Computed values

BEEF-vdW on rev-vdW-DF2 geometries gives an ordered monolayer of the thiol C11H25NS (R-SH → RS* + ½ H2, R = 11-aminoundecyl) on adsorbate-free Mo(110) surface (4.09 molecules per nm², 2 per cell) (remark: this kind of calculation missed its lab check; such changes were mostly too negative) a change in work function on coating of -2.28 eV.
r²SCAN gives a sodium atom occupying a magnesium lattice site paired with a missing oxygen atom (Na_Mg–V_O) in rock-salt MgO (charge -1, atom: Na with 5 O at 2.22 to 2.24 Å, part of the defect) (remark: leaves out electrons in basins with no nucleus) a Bader charge of Na (ground state) of 0.80 e.
r²SCAN predicts that I migration by the interstitial mechanism in Pd in Fm-3m (remark: not checked against measurements; run without spin, though r2SCAN would give the crystal moments; the small cell strains the interstitial, raising its energy; the small cell strains the saddle, raising its energy) has a migration barrier for diffusion in three dimensions (without zero-point energy) of 0.54 eV and a migration barrier for diffusion in three dimensions (with zero-point energy) of 0.53 eV.
r²SCAN gives an O atom (bonded to 3 In; 3.51 Å from the defect) at interstitial H (charge +1; as a hydroxyl; nearest metals Zn at 2.5 Å, In at 2.8 Å, In at 2.9 Å, In at 2.9 Å and In at 3.0 Å) in amorphous indium gallium zinc oxide with an atomic ratio of In:Ga:Zn = 10:1:1 (remark: such values missed their lab check; a learned potential made the glass) a quadrupole coupling C_Q of ¹⁷O of 3.50 MHz and a field-gradient asymmetry η of 0.82.
rev-vdW-DF2 gives the band of the scissor of CH2 bonded to C and Zn (one mode per cell) at the reacting site after the step O-H* + ZnEt2 → O-ZnEt* + C2H6 on InGaZnO4 (amorphous, surface OH: 6.9 nm⁻²) (1.2 nm² cell) (remark: such values missed their lab check in r2SCAN+rVV10; one small patch, and a learned potential made the glass; the product may have lower forms) a harmonic wavenumber of 1404 cm-1.
LAK on r2SCAN geometries gives a Ga atom (bonded to 3 O and 1 H; to 4 O without the defect; 1.65 Å from the defect) at an O vacancy holding one H (charge +1; as H on metal; the missing O was bonded to 3 Ga and 1 Zn; nearest metals Ga at 1.7 Å, Ga at 2.1 Å, Ga at 2.3 Å, Zn at 2.8 Å and Ga at 3.5 Å) in amorphous Ga-Zn oxide (Ga:Zn = 5:1) (remark: such values missed their lab check; a learned potential made the glass; the sign means little, as η is near 1) a quadrupole coupling C_Q of ⁷¹Ga of 36.9 MHz.
r2SCAN-D4/SMD//B3LYP-D4 gives F⁻ attack on a WO2(OH)-OWO2OH cluster representing WO3 with W–O bond rupture in aqueous medium (no further explicit waters, etchant at 1 mol/L, a path on which the metal first binds the new group) (remark: this method missed its lab check; the change with temperature is unreliable; the metal has fewer neighbors than in many solids, so may react far more easily than its film; the metal may hold too few waters; with so few waters the barrier may be far off; ωB97M-V's barriers on metals are below measured ones; forms with a further bridge, which can be much lower, were left out) a log10 of the Eyring rate per bond in s⁻¹ (80 °C, 1 mol/L of etchant) of 9.4.
ωB97M-V//r2SCAN+rVV10 predicts that the ligand transfer O* + TiF4 → O-TiF3* + F*, which hands F to a top Al atom (originally bonded to 3 O) on bare a-Al2O3 (1.11 nm² cell) (remark: not checked against measurements; a higher saddle may lie on the way; one patch of a glass that a learned potential made) has an activation barrier (from the adsorbed state) of 0.45 eV and a transition-state energy (relative to the separated reactants) of -2.17 eV.
dielectric-dependent r2SCAN hybrid on r2SCAN geometries gives V on Si's site at the Si core of the Frank partial of vacancy type in SiC in P63mc (4H polytype, Burgers vector 1/4[0001], line along ⟨11-20⟩, fault plane (0001), lowest core structure found, one defect per 12.3 Å of line) (remark: the same calculation in r2SCAN missed its lab check in Si) a binding energy to the dislocation (positive if they attract, charge 0) of 1.21 eV.
r²SCAN gives a Ga atom (bonded to 4 O at 1.83 to 1.86 Å) in amorphous In-Ga-O with In:Ga = 1:5 (defect-free, quenched sample 7) (remark: such values missed their lab check; a learned potential made the glass) a quadrupole coupling C_Q of ⁷¹Ga of 16.8 MHz and a field-gradient asymmetry η of 0.28.
BEEF-vdW on rev-vdW-DF2 geometries gives an ordered monolayer of the thiol C11H25NS (R-SH → RS* + ½ H2, R = 11-aminoundecyl) on bare Pt(111) (5 molecules per nm², 1 per cell) (remark: this kind of calculation missed its lab check; such changes were mostly too negative) a change in work function on coating of -2.63 eV.
optB88-vdW on rev-vdW-DF2 geometries predicts that an ordered monolayer of the thiol C11H22S (R-SH → RS* + ½ H2, R = undec-10-enyl) on bare Ir(111) (5.24 molecules per nm², 1 per cell) (remark: not checked against measurements; noisy by about 0.05 eV) has a work function of the uncoated surface of 5.77 eV.
DD-PBE0 on HSE06 geometries predicts that a carbon atom occupying a nitrogen lattice site paired with a titanium atom occupying an aluminum lattice site (C_N–Ti_Al) in 2H-AlN (charge +1, spin 1/2, about C3v symmetry, nucleus: Ti with 3 N at 1.92 Å and 1 C at 1.97 Å, part of the defect, 1.97 Å from the atom with the most spin) (remark: not checked against measurements) has a quadrupole coupling eQVzz/h of ⁴⁷Ti of 37.3 MHz.
harmonic transition-state theory on RPBE//rev-vdW-DF2 gives the dissociation of adsorbed CH3CH2I into adsorbed C2H5 and I on PF3-precovered Rh(111) (3.0 PF3 per nm²) (1.01 nm² cell) a log10 of the forward rate constant in s⁻¹ (200 °C) of 3.8, a log10 of the forward rate constant in s⁻¹ (300 °C) of 5.4, a log10 of the forward rate constant in s⁻¹ (400 °C) of 6.4 and a log10 of the backward rate constant in s⁻¹ (300 °C, per site at unit coverages) of -3.9.
r²SCAN predicts that Si on In's site next to Ti on In's site in bixbyite In2O3 in Ia-3 (charge +2, C1 symmetry, atom: the defect's Si, with 4 O as neighbours) has an on-site force constant (stiffest axis, with all other atoms held) of 35.0 eV/Å², an on-site force constant (middle axis, with all other atoms held) of 32.8 eV/Å² and an on-site force constant (softest axis, with all other atoms held) of 28.6 eV/Å².
rev-vdW-DF2 gives the band of the symmetric Si-H stretch of SiH2 bonded to two Ge (one mode per cell) at the reacting site before the step SiH2* → SiH* + H* (bridging neighbouring atoms of two dimers in one row (Ge and Ge)) on Si(001)-2×1 with the top layer replaced by Ge, clean elsewhere (2.4 nm² cell) (remark: not checked against measurements) an infrared intensity (per cell, field normal to the surface) of 27 km/mol.